Computed values

ωB97X-D3(BJ) gives the gas-phase reaction HfCpCl3 + cyclo[CH2SiH2CH2SiH2] → Hf(CH2SiH2CH2SiH2Cl)CpCl2 (second reactant: a molecular model of a carbosilane ring of two Si; surface modeled: a low-k organosilicate) a Hirshfeld atomic charge q(Hf) in the product of 0.58 e and a partial charge on the reaction-site silicon of the product (Hirshfeld) of 0.35 e.
ωB97X-D3(BJ) gives the gas-phase reaction Hf(CH3O)3Cp + cyclo[OSiH2OSiH2OSiH2] → Hf(OSiH2OSiH2OSiH2(cyclo[CHCHCHCHCH]))(CH3O)3 (second reactant: a molecular model of a siloxane ring of three Si; surface modeled: silica) (remark: the new group bends back onto the metal, which a surface may not allow) a Hirshfeld atomic charge q(Hf) in the product of 0.83 e and a partial charge on the reaction-site silicon of the product (Hirshfeld) of 0.39 e.
ωB97X-D3(BJ) gives the gas-phase reaction HfCp2Cl2 + cyclo[CH2SiH2CH2SiH2] → Hf(CH2SiH2CH2SiH2Cl)Cp2Cl (second reactant: a molecular model of a carbosilane ring of two Si; surface modeled: a low-k organosilicate) a Hirshfeld atomic charge q(Hf) in the product of 0.53 e and a partial charge on the reaction-site silicon of the product (Hirshfeld) of 0.33 e.
ωB97X-D3(BJ) predicts that the bimolecular gas-phase insertion step SiCl2 + HfCl4 → Hf(SiCl3)Cl3 (remark: the bond is only partly broken in the product) has a Hirshfeld atomic charge q(Hf) in the product of 0.53 e and a Hirshfeld atomic charge q(Si) in the product of 0.20 e.
ωB97X-D3(BJ) gives the gas-phase reaction Hf(N(CH3)2)3Cp + cyclo[CH2SiH2CH2SiH2] → Hf(CH2SiH2CH2SiH2N(CH3)2)(N(CH3)2)2Cp (second reactant: a molecular model of a carbosilane ring of two Si; surface modeled: a low-k organosilicate) a Hirshfeld atomic charge q(Hf) in the product of 0.61 e and a partial charge on the reaction-site silicon of the product (Hirshfeld) of 0.35 e.